DFT results

C11b NbSi2 (I4/mmm), (001) surface, 16.4 Å film
functional: PBEsol
electron work function: 4.3 eV
expt.: NbSi2 (P6222): work function 4.34 eV

orthorhombic ordered GaP₀.₅Sb₀.₅ (No. 31), (100) face, film 8.3 angstroms in thickness
functional: HSE03
theoretical bandgap energy: 1.7 eV

rhombohedral graphite (C) (R-3m), neutral O interstitial, 32-atom cell
functional: PBE0
remark: doubtful
theoretical largest eigenvalue gap in the neighborhood of the Fermi level: 1.399 eV
expt.: undoped C (diamond, Fd-3m): band gap 5.3 eV (0 K)

HfNiSi, thin (110)-oriented layer, film thickness ~10 Å, plane indexed on the ordered lattice
functional: PBEsol
lattice constant a: 4.045 angstrom
lattice parameter b: 5.720 angstrom
mean NN distance: 2.405 angstrom
separation of the outermost nuclei along the surface normal: 8.162 angstrom

YScInN3 (I4mm), (110) surface, 7.0 Å film
functional: PET-OMat-S (machine-learned potential)
surface energy: 0.8 J/m2

cubic CaHgBi (No. 216), substitutional Mg impurity at the Hg site (MgHg), 1 out of 8
functional: PBEsol
electronic DOS in a window of about ±0.4 eV centered on the Fermi energy: 0.521 states/eV per atom

monoclinic CuGaSSe (No. 9), (010) face, film 11.5 angstroms in thickness
functional: PBEsol
valence band maximum below the vacuum level: 5.2 eV

monoclinic Ti₃Co₄Al₅ (No. 6), neutral Al vacancy defect (VAl) (site 2 of 5), 24-site supercell, all Δμ = 0 relative to the elemental phases
functional: MACE-MPA-0 (machine-learned potential)
formation energy E_f: 1.8 eV

Ge3Si3N8 (C2), neutral Si interstitial, 28-atom cell
functional: PBEsol
largest displacement of a host atom: 1.079 angstrom

monoclinic In₆AlGaN₈ (No. 8)
functional: GFN1-xTB (tight binding)
vL (polycrystal): 4.638 km s⁻¹
shear sound speed (polycrystalline): 2.374 km s⁻¹
Debye temperature derived from elastic moduli: 313.9 K

hexagonal NiMoP₂ (No. 194)
functional: PBEsol
electronic DOS in a window of about ±0.4 eV centered on the Fermi energy: 0.324 states/eV per atom

tetragonal SnSi₂ (No. 141), (101) face, slab thickness 8.0 Å, H-passivated
functional: PBEsol
surface formation energy with respect to the bulk and H₂ molecules: 0.216 J/m2

monoclinic ordered Hf₀.₇₅Zr₀.₂₅N (No. 12), (010) face, film 4.8 angstroms in thickness
functional: PET-OMat-S (machine-learned potential)
surface energy: 2.4 J/m2

ZrSSe, sheet
functional: revTPSS
theoretical bandgap energy: 0.7 eV

monoclinic NaBiTi₂O₆ (No. 12)
functional: TPSS
remark: doubtful: it includes the strain energy of another functional's geometry
enthalpy of formation: -2.4 eV per atom

alpha-MgH₂
functional: HSE06
theoretical largest eigenvalue gap in the neighborhood of the Fermi level: 4.877 eV
theoretical energy separation between the highest filled and lowest empty states: 4.877 eV

orthorhombic SnHf₂SiO₈ (No. 44), neutral O vacancy defect (VO) (site 4 of 4), 24-atom supercell
functional: PBEsol
average outward displacement of the defect's nearest neighbors: -0.102 angstrom
largest displacement of a host atom: 0.805 angstrom

monoclinic WMo₂S₆ (No. 8)
functional: CHGNet 0.3.0+D3(BJ) (machine-learned potential)
volume per atom: 17 Å³ per atom

zircon-type BNbO₄, (110) face, film 6.7 angstroms in thickness
functional: HSE06@PBE
electron affinity (EA): 4.4 eV

monoclinic CsRbH₄P₂O₈ (No. 6)
functional: r2SCAN+D4
remark: doubtful: the cell and its end members may not have kept one structure
RbH₂PO₄–CsH₂PO₄ mixing energy (P21/m endmembers as reference): 2.711 meV per atom

tetragonal FePtPd₂Ni₄ (No. 99), neutral Pd vacancy defect (VPd), 32-atom supercell
functional: r2SCAN
average outward displacement of the defect's nearest neighbors: -0.056 angstrom
largest displacement of a host atom: 0.134 angstrom

triclinic BaFe₂P₂O₈ (No. 2), (100) face, film 8.1 angstroms in thickness
functional: r2SCAN
maximum spin magnetic moment on a single atom: 3.639 Bohr magnetons

monoclinic NbW₃Se₄Te₄ (No. 6)
functional: optB88-vdW
remark: doubtful
electronic DOS in a window of about ±0.4 eV centered on the Fermi energy: 0.307 states/eV per atom

orthorhombic GaScAlBN₄ (No. 39)
functional: MACE-MPA-0 (machine-learned potential)
volume per atom: 10 Å³ per atom

B20 CrSi, (001) face, film 9.1 angstroms in thickness
functional: PBEsol
remark: doubtful
electronic DOS in a window of about ±0.2 eV centered on the Fermi energy: 1.012 states/eV per atom

monoclinic Ru₂CuAl₆ (No. 12), (100) face, film 12.5 angstroms in thickness
functional: PBEsol
electron work function: 4.0 eV

orthorhombic Sc₄AlInN₆ (No. 65), (010) face, film 20.2 angstroms in thickness
functional: LDA (VWN)
theoretical bandgap energy: 0.3 eV

ZrO2 (P42/nmc)
functional: HSE06@PBE
theoretical largest eigenvalue gap in the neighborhood of the Fermi level: 6.114 eV
theoretical energy separation between the highest filled and lowest empty states: 6.114 eV
expt.: band gap 5.8 eV (tetragonal)

monoclinic W₂MoGeSi₅ (No. 8)
functional: PBEsol
minimum distance between any two atoms: 2.577 angstrom

tetragonal Ga₂AlPAs₂ (No. 119), neutral Ga vacancy defect (VGa), 30-atom supercell, +2% in-plane biaxial strain, (001)-oriented in the ordered crystal's frame, pure-element reservoirs
functional: PET-OMat-S (machine-learned potential)
formation energy E_f: 3.8 eV

tetragonal WGeSi (No. 107), substitutional Bi impurity at the Ge site (BiGe), 1 out of 9
functional: PBEsol
lattice constant a: 3.281 angstrom
c-axis length: 8.136 angstrom
mean dopant-site bond length (CN = 10): 2.772 angstrom
volume change per atom: 3.047 %

orthorhombic MgCl₂ (No. 51), two-dimensional crystal, 1 monolayer
functional: rev-vdW-DF2
theoretical Eg (direct): 4.516 eV
expt.: bulk MgCl2 (R-3m): band gap 9.2 eV